Task: estimate the rev-vdW-DF2 result for solid Fe(C17H23)2 (C17H23 has SMILES CC(C)(C)c1c[c-](C(C)(C)C)c2ccccc12) (molecular crystal, space group P21/c, 4 formula units per primitive cell) (remark: this method missed its lab check on differences between like compounds; this functional's sublimation energies depend on the pseudopotentials).
Answer: energy of sublimation in the static-lattice approximation 149.7 kJ/mol, molar enthalpy of sublimation at T = 298 K, taken as the electronic sublimation energy minus 2RT 144.8 kJ/mol, negative of the intermolecular lattice energy 156.4 kJ/mol and conformational energy change from the in-crystal to the relaxed gas-phase geometry -6.6 kJ/mol

Task: estimate the HSE06 result for the C_O defect in macedonite (PbTiO3) (on the 2c site with 2 Ti neighbours at a mean 1.97 Å, with the pure elements as reservoirs) (remark: an unsure finite-size correction; not checked against measurements).
Answer: formation energy at the VBM for charge state +6 -2.93 eV

Q: What does HISS give for an O vacancy near the interface in ZrO2/SiO2/Si(001) (4.7 Å into the amorphous ZrO2 from interface 3, the second interface of SiO2 with ZrO2, at a site bonded to 3 Zr, Fermi level at the VBM of Si, against O2 molecules) (remark: one site in one model; not converged with the cell's size; not checked against measurements)?
A: The formation energy of the -1 charge state is 8.25 eV.

Task: estimate the HSE06 on r²SCAN geometries result for a Zn atom (bonded to 4 O at 1.93 to 2.05 Å) in In-Ga-Zn oxide (amorphous, 1:3:6 metal atomic ratio) (defect-free, quenched sample 8) (remark: such values missed their lab check; a learned potential made the glass).
Answer: zinc-67 quadrupolar coupling C_Q -18.6 MHz

Task: estimate the LAK on r²SCAN geometries result for an O atom (bonded to 2 Ga and 2 Zn; 2.60 Å from the defect) at an O vacancy holding one H (charge -1; as H on metal; the missing O was bonded to 2 Ga and 1 Zn; nearest metals Zn at 1.8 Å, Ga at 1.9 Å, Ga at 2.1 Å, Zn at 2.7 Å and Ga at 3.4 Å) in a-GaZnO (Ga:Zn = 1:2) (remark: such values missed their lab check; a learned potential made the glass; metals trap two of the electrons, and in HSE06 such forms are almost never as stable as charge +1).
Answer: ¹⁷O C_Q 2.66 MHz

Q: What does RPBE give for an individual Fe atom on the (100) surface of Ag (remark: the same calculation in r2SCAN+rVV10 missed its lab check on metal adatoms)?
A: The adsorption energy relative to the free atom (negative = bound) is -2.030 eV.

Q: What does r²SCAN-D4//ωB97X-D3(BJ) give for the gas-phase dissociative ionization e⁻ + CoH(cod) → Co(cod)⁺ + H + 2 e⁻ (cod: 1,5-cyclooctadiene) (remark: not checked against measurements; the double hybrid and the other functionals disagree; a ground state's spin is unsure)?
A: The reaction threshold energy from thermochemistry at 0 K is 8.14 eV.

Q: What does r2SCAN give for an Y atom occupying an Ru site in amorphous Ru70Ta30 (mean over sites) (remark: this method missed its lab check; a learned potential made the glass; some hops differ from the host atom's; only 1 site gave a value; sites were chosen for an easy hop of the host's atom)?
A: The activation energy of the vacancy hop relative to that of Ru itself (difference in barriers minus vacancy binding) is -2.34 eV.

Q: What does optB88-vdW//rev-vdW-DF2 give for the reaction Co(tmeda)Cl2(g) + 4/7 N2O(g) → Co(s) + 6/7 tmeda(g) + 2/7 HCN(g) + 4/7 CO(g) + 4/7 N2(g) + 2 HCl(g) (tmeda: tetramethylethylenediamine) (remark: this method missed its lab check, putting depositions too far uphill)?
A: The reaction energy (electronic) is 0.89 eV, the Gibbs reaction energy at 200 °C, all gases at 1 bar each is -1.35 eV, the Gibbs reaction energy at 300 °C, all gases at 1 bar each is -1.74 eV and the Gibbs reaction energy at 400 °C, all gases at 1 bar each is -2.14 eV.

Task: estimate the r²SCAN+rVV10 result for Ag_Pd in free-standing monolayer penta-PdS2 (remark: a lower bound, as the guest's own compounds aren't counted; not checked against measurements).
Answer: formation energy of the neutral defect, S-rich, relative to face-centred cubic Ag 0.72 eV and formation energy of the neutral defect, Pd-rich, relative to face-centred cubic Ag 1.37 eV

Q: What does r²SCAN-D4//ωB97X-D3(BJ) give for the gas-phase abstraction GeH4 + NH2 → GeH3 + NH3 (remark: the same calculation in ωB97M-V missed its lab check on activation energies)?
A: The activation enthalpy ΔH‡ at 298 K for the doublet pathway from isolated reactants is -4.0 kJ/mol.

Task: estimate the r²SCAN molecular dynamics result for one impact of a neutral 25 eV C atom on reconstructed bare β-Si3N4(0001) (incident along the normal, on a line that passes 1.78 Å from N 0.8 Å below the top and 0.46 Å from Si 1.9 Å below the top, slab at 0 K) (remark: one trajectory, not a mean).
Answer: E_kin of the remaining atoms at the final time step (479 fs) 4.19 eV, potential-energy increase ΔEp in the final frame, at 479 fs -2.47 eV and energy dissipated by the damping representing the surrounding solid by the end of the 479 fs run 23.55 eV

Task: estimate the ωB97M-V/SMD//B3LYP-D4 result for the first transition state in the aqueous cleavage of the Si-O bond of SiF3-OSi(OH)3 (a cluster model of SiO2) by OH⁻ (no further explicit waters, etchant at 1 mol/L, associative path; at this point: Si-O forms and H transfer).
Answer: Wiberg index of the scissile Si–O bond to the leaving group 0.82, IAO atomic charge at the Si centre 2.10 e, net atomic charge of the leaving O from IAO population analysis -1.03 e and Wiberg bond order of the Si–O bond being formed 0.13

Task: estimate the transition-state theory on RPBE with PBEsol's prefactor result for a single Cr adatom at an A step (with a square microfacet) of Ru(0001) (remark: the same calculation in r2SCAN+rVV10 missed its lab check on barriers; functionals disagree on its spin).
Answer: rate constant k(25 °C) per path for hops along the step's lower edge 8500 s⁻¹, rate constant k(100 °C) per path for hops along the step's lower edge 490000 s⁻¹, rate constant k(250 °C) per path for hops along the step's lower edge 5.1e+07 s⁻¹ and rate constant k(400 °C) per path for hops along the step's lower edge 6.6e+08 s⁻¹

Task: estimate the ωB97M-V/SMD//B3LYP-D4 result for the aqueous reaction H2O2 + Hf(OH)3(NHHf(OH)3) → Hf(OH)3(OOH) + Hf(OH)3(NH2) (undissociated molecules at 1 mol/L in pure water, no explicit solvent) (remark: checked against only a few measurements).
Answer: change in Gibbs energy on reaction at 25 °C -66.5 kJ/mol and electronic energy of reaction -53.6 kJ/mol

Task: estimate the r2SCAN result for La-substituted m-phase HfO2 (P21/c), cation-site fraction 12.5%, compensating vacancies on 3.12% of the O sites, dopants clustered on neighbouring sites (stress-free, Hf28La4O62 cell) (remark: not checked against measurements; the polar phase is strongly distorted).
Answer: relative energy with respect to the ferroelectric Pca2_1 phase -18.9 meV per formula unit